First-principles data

According to r²SCAN+U, Ag3CrP2O8 [C2/m, No. 12] has a MFA critical temperature T_c of 10 K, a Θ_CW of -9.6 K, a magnon bandwidth of 1.8 meV and a maximum magnon velocity v_max of 1.4 km/s.
According to r²SCAN+rVV10, Hg3Tl2Br8 [C2/m, No. 12] has a cell volume per atom of 34.3 Å3/atom.
According to r²SCAN, Ga3Cu3SiSe8 [P-4, No. 81] has a d_NN(Si–Se) of 2.30 Å, a d_NN(Cu–Se) of 2.41 Å and a d_NN(Ga–Se) of 2.42 Å.
According to r²SCAN, Nb3Cr8Al [R3m] has an elastic constant C11 of 354 GPa, an elastic constant C12 of 178 GPa, an elastic constant C13 of 165 GPa, an elastic constant C33 of 364 GPa, an elastic constant C44 of 87.6 GPa and an elastic constant C14 of -12.2 GPa.
At the r²SCAN level, HfPtCu [I4mm] shows a real dielectric function ε_1(633 nm) of 10 and an imaginary part of the dielectric function at 633 nm of 13.
At the r²SCAN level, SnCuNd [P63mc, No. 186] shows a B_0 of 76 GPa.
At the r²SCAN+U level, pyroxmangite (manganese metasilicate) shows a Θ_CW of -33 K. In experiments on MnSiO3 (triclinic, P-1), the Curie-Weiss temperature is -45 K.
At the r²SCAN level, Ga2Eu3P4 [C2/c, No. 15] shows a current spin polarization of 100 %.
According to HSE06, BiTeO4 [C2/c, No. 15] has a computed band gap including spin-orbit coupling of 0.00 eV.
According to r²SCAN, Au12VMg3 [P4/mmm, No. 123] has an orbital-resolved DOS at E_F for V 3d (eV⁻¹ per V atom) of 2.13 and an orbital-resolved DOS at E_F for Au 5d (eV⁻¹ per Au atom) of 0.10.
At the r²SCAN+U level, K3UCl6 [P21/c] shows an average electron effective mass of 43.00 m_e.
According to r²SCAN+U+rVV10, MnCd2CsI8 [P-1, No. 2] has a mean Cs Bader volume of 42.3 Å³, a mean Cd Bader volume of 22.6 Å³, a mean Mn Bader volume of 12.9 Å³ and a mean I Bader volume of 48.4 Å³.
At the r²SCAN level, HfTaNb2C4 [P2/m] shows an intensity reflection coefficient at 450 nm of 31 %, an intensity reflection coefficient at 550 nm of 35 %, an intensity reflection coefficient at 633 nm of 48 % and an intensity reflection coefficient at 650 nm of 50 %.
At the r²SCAN+U level, cobalt metaphosphate [C2/c, No. 15] shows an average Co Bader charge of 1.52 e, an average P Bader charge of 3.89 e and an average O Bader charge of -1.55 e.
According to HSE06, iron dititanate [C2/c, No. 15] has a computed VBM–CBM gap of 1.95 eV.
At the HSE06 level, TlIO3 [R3m] shows a computed VBM–CBM gap of 3.80 eV.